DFT results

bulk cubic (Fm-3m) HfO2 was studied in r2SCAN+rVV10 (remark: not checked against measurements), where its volume per cation equals 32.00 Å³ and its relative energy ΔE referenced to monoclinic P21/c bulk equals 203.1 meV per cation.